Calculated properties

Task: estimate the r²SCAN result for Cs3AlTi2O7 (space group C2/c).
Answer: hole effective mass at 19° from the a* axis 4.4 m₀, hole effective mass at 19 degrees from the crystallographic c direction 42 m₀ and effective mass of holes in the b direction 48 m₀

Task: estimate the r2SCAN+U+rVV10 result for Cs₂HgFeBr₆ (space group I4/mmm).
Answer: ab-plane hole mass 2.4 m₀ and hole mass parallel to the c-axis 0.35 m₀

Q: What does r²SCAN give for ZnAlON (space group Pca21)?
A: The hole mass parallel to the c-axis is 0.64 m₀, the m*h,a is 2.9 m₀ and the effective mass of holes in the b direction is 5.6 m₀.

Task: estimate the r2SCAN+rVV10 result for Rb2OsCl6 (space group I4/mmm).
Answer: ab-plane hole mass 1.7 m₀

Q: What does r2SCAN+U give for Ba₂FeInO₅ (space group Cmc2₁)?
A: The hole mass parallel to the c-axis is 5.2 m₀, the m*h,a is 20 m₀ and the effective mass of holes in the b direction is 34 m₀.

Q: What does r²SCAN give for LaHSe (space group P63/mmc)?
A: The ab-plane hole mass is 0.55 m₀ and the hole mass parallel to the c-axis is 3.7 m₀.

Task: estimate the r2SCAN+rVV10 result for CsKNa₂I₄ (space group P2/m).
Answer: effective hole mass mh parallel to [101] 1.5 m₀, effective mass of holes in the b direction 3.1 m₀ and effective mass of holes at an angle of 3° to [10−1] 4.2 m₀

Task: estimate the r²SCAN result for Cu₂(SeO₃)₂·H₂O (space group P2₁/c).
Answer: hole effective mass at 2 degrees from the crystallographic c direction 2.9 m₀, effective mass of holes in the b direction 27 m₀ and hole effective mass at 2° from the a* axis 30 m₀